DFT results

bare (110) face of copper, reaction Ru(tmm)(CO)3 → Ru(tmm)(CO)2* + CO* (Ru(tmm)(CO)3 = tricarbonyl(trimethylenemethane)ruthenium) at a full inhibitor layer of aniline (bound by aniline → C6H6N* + ½ H2; 3.7 per nm²), 1.08 nm² supercell, gas pressure 10 Pa by transition-state theory on optB88-vdW//r2SCAN+rVV10 (remark: not checked against measurements; from a constrained structure, not a true saddle; the product can fall back, so it assumes a further step that takes 1 s; with estimated vibrations) -> log10(net TOF / s⁻¹) at 150 °C, without competing reactions -11.3, log10(net TOF / s⁻¹) at 250 °C, without competing reactions -11.8, log10(net TOF / s⁻¹) at 350 °C, without competing reactions -12.1
(101) surface of α-cristobalite SiO₂ with 4.9 single Si-OH groups per nm², reaction O-H* + Ru(tmm)(CO)3 → O-Ru(CO)3(tmm·H)* (Ru(tmm)(CO)3 = tricarbonyl(trimethylenemethane)ruthenium), 1.63 nm² supercell, gas pressure 10 Pa by transition-state theory on rev-vdW-DF2//r2SCAN+rVV10 (remark: this method missed its lab check on sticking probabilities; the product can fall back, so it assumes a further step that takes 1 s; the saddle may be that of another motion) -> log10(net TOF / s⁻¹) at 150 °C, without competing reactions -9.2, log10(net TOF / s⁻¹) at 250 °C, without competing reactions -9.9, log10(net TOF / s⁻¹) at 350 °C, without competing reactions -10.6, log10(net TOF / s⁻¹) at 450 °C, without competing reactions -11.0
pristine (100) surface of TiN, reaction CoCp2 → C10H9Co* + H* (by C-H scission, with the H going to the surface's N; CoCp2 = bis(cyclopentadienyl)cobalt), 1.16 nm² supercell, gas pressure 10 Pa by transition-state theory on optB88-vdW//r2SCAN+rVV10 (remark: r2SCAN+rVV10 missed its lab check on sticking probabilities; the product can fall back, so it assumes a further step that takes 1 s; with estimated vibrations) -> log10(net TOF / s⁻¹) at 150 °C, without competing reactions -14.3, log10(net TOF / s⁻¹) at 250 °C, without competing reactions -14.1, log10(net TOF / s⁻¹) at 350 °C, without competing reactions -14.0, log10(net TOF / s⁻¹) at 450 °C, without competing reactions -13.9
amorphous WO3 with 4.1 OH per nm² (a model of tungsten's native oxide), carrying the product of MoO2(acac)2 → MoO2(acac)* + acac*, reaction MoO2(acac)* + H2 → MoHO2* + Hacac, 1.46 nm² cell, gas at 10 Pa by transition-state theory on r2SCAN+rVV10 (remark: not checked against measurements; a structure isn't fully relaxed; one patch of a glass that a learned potential made; the precursor's own reaction is doubtful) -> log10(net TOF / s⁻¹) at 150 °C, without competing reactions -11.2, log10(net TOF / s⁻¹) at 250 °C, without competing reactions -8.2, log10(net TOF / s⁻¹) at 350 °C, without competing reactions -6.4, log10(net TOF / s⁻¹) at 450 °C, without competing reactions -5.2
amorphous HfO2 with 6.7 OH per nm², reaction O-H* + HfCp(NMe2)3 → O-Hf(C5H5)(NMe2)2* + HNMe2 (HfCp(NMe2)3 = (cyclopentadienyl)tris(dimethylamido)hafnium) at a full inhibitor layer of 1,2,4-triazole (bound by triazole + OH* → C2H2N3* + H2O; 4.2 per nm²), 1.19 nm² cell, gas at 10 Pa by transition-state theory on r2SCAN+rVV10 (remark: not checked against measurements; a surface atom is drawn up, over an unknown barrier; from a constrained structure, not a true saddle; one patch of a glass that a learned potential made; with estimated vibrations) -> log10(net TOF / s⁻¹) at 150 °C, without competing reactions -26.6, log10(net TOF / s⁻¹) at 250 °C, without competing reactions -22.9, log10(net TOF / s⁻¹) at 350 °C, without competing reactions -20.4
Si(100)-(2×1), with one H on each dimer atom, reaction MoO2Cl2 → MoO2Cl* + Cl* (opening one of the surface's Si-Si bonds), 1.18 nm² cell, gas at 10 Pa by transition-state theory on rev-vdW-DF2//r2SCAN+rVV10 (remark: this method missed its lab check on sticking probabilities; a lower path may exist; a lower, reacted state exists; a spin crossing wasn't calculated; other bonds change too; the product can fall back, so it assumes a further step that takes 1 s; with estimated vibrations) -> log10(net TOF / s⁻¹) at 150 °C, without competing reactions -14.9, log10(net TOF / s⁻¹) at 250 °C, without competing reactions -14.7, log10(net TOF / s⁻¹) at 350 °C, without competing reactions -14.5, log10(net TOF / s⁻¹) at 450 °C, without competing reactions -14.4
Cu2O(100) with 5.6 bridging OH per nm² (a model of copper's native oxide), carrying the product of O-H* + Ru(EtCp)(NC4H4) → O-Ru(EtCp)* + pyrrole, reaction Ru(EtCp)* + H2 → RuH* + EtCpH, 1.43 nm² cell, gas at 10 Pa by transition-state theory on rev-vdW-DF2//r2SCAN+rVV10 (remark: not checked against measurements; a spin crossing wasn't calculated; the precursor's own reaction is doubtful; the product can fall back, so it assumes a further step that takes 1 s; with estimated vibrations) -> log10(net TOF / s⁻¹) at 150 °C, without competing reactions -15.0, log10(net TOF / s⁻¹) at 250 °C, without competing reactions -14.3, log10(net TOF / s⁻¹) at 350 °C, without competing reactions -13.6, log10(net TOF / s⁻¹) at 450 °C, without competing reactions -11.0
amorphous Si3N4 with 4.3 F and 4.3 NH per nm², reaction N-H* + Hf(NEtMe)4 → N-Hf(NEtMe)3* + HNEtMe (Hf(NEtMe)4 = tetrakis(ethylmethylamido)hafnium), 1.16 nm² cell, gas at 10 Pa by transition-state theory on optB88-vdW//r2SCAN+rVV10 (remark: r2SCAN+rVV10 missed its lab check on sticking probabilities; crowded by its periodic images; its edge-sharing tetrahedra may be unusually reactive; one patch of a glass that a learned potential made; the slab has a lower form; with estimated vibrations) -> log10(net TOF / s⁻¹) at 150 °C, without competing reactions 4.1, log10(net TOF / s⁻¹) at 250 °C, without competing reactions 3.8, log10(net TOF / s⁻¹) at 350 °C, without competing reactions 2.9, log10(net TOF / s⁻¹) at 450 °C, without competing reactions 2.0
bare W(110), reaction [C4H9S]* + Ru(EtCp)2 → EtCp* + [C4H9S]Ru(EtCp) (Ru(EtCp)2 = bis(ethylcyclopentadienyl)ruthenium) at a full inhibitor layer of butanethiol (bound by BuSH → C4H9S* + ½ H2; 6.1 per nm²), less one molecule per cell,, 1.48 nm² cell, gas at 10 Pa by transition-state theory on optB88-vdW//r2SCAN+rVV10 (remark: not checked against measurements; from a constrained structure, not a true saddle; the final products' energy is unknown; the reference layer relaxed to a lower form; with estimated vibrations) -> log10(net TOF / s⁻¹) at 150 °C, without competing reactions -64.4, log10(net TOF / s⁻¹) at 250 °C, without competing reactions -52.4, log10(net TOF / s⁻¹) at 350 °C, without competing reactions -44.3
a-Al₂O₃ slab with 7.2 surface OH per nm², reaction O-H* + InCp → O-In* + CpH (InCp = (cyclopentadienyl)indium) at a full inhibitor layer of aniline (bound by aniline + OH* → C6H6N* + H2O; 4.5 per nm²), 1.11 nm² supercell, gas pressure 10 Pa by transition-state theory on r2SCAN+rVV10 (remark: not checked against measurements; one patch of a glass that a learned potential made; the slab has a lower form; with estimated vibrations) -> log10(net TOF / s⁻¹) at 150 °C, without competing reactions -18.6, log10(net TOF / s⁻¹) at 250 °C, without competing reactions -15.0, log10(net TOF / s⁻¹) at 350 °C, without competing reactions -12.5
wurtzite CoO(0001) with 5.7 bridging OH per nm² (a model of cobalt's native oxide), reaction [C4H9O3P]* + MoO2Cl2 → Cl* + [C4H9O3P]MoO2Cl* at a full inhibitor layer of butylphosphonic acid (bound by BuPO3H2 → PC4H10O3* + H*; 2.8 per nm²), less one molecule per cell,, 1.40 nm² cell, gas at 10 Pa by transition-state theory on HSE06-D3(BJ)//r2SCAN+rVV10 (remark: not checked against measurements; other bonds change too; the product can fall back, so it assumes a further step that takes 1 s; with estimated vibrations) -> log10(net TOF / s⁻¹) at 250 °C, without competing reactions -0.5, log10(net TOF / s⁻¹) at 400 °C, without competing reactions -0.3, log10(net TOF / s⁻¹) at 550 °C, without competing reactions -1.1
clean CoSi₂(111) surface with Si-Co-Si trilayer termination, reaction [C6H5N]H* + HfCl4 → [C6H5N]HfCl3* + HCl at a full inhibitor layer of aniline (bound by aniline → C6H6N* + H*; 3.6 per nm²), 1.10 nm² supercell, gas pressure 10 Pa by transition-state theory on r2SCAN+rVV10 (remark: not checked against measurements; from a constrained structure, not a true saddle; other bonds change too; the true top may be higher; with estimated vibrations) -> log10(net TOF / s⁻¹) at 150 °C, without competing reactions -14.5, log10(net TOF / s⁻¹) at 250 °C, without competing reactions -11.7, log10(net TOF / s⁻¹) at 350 °C, without competing reactions -9.8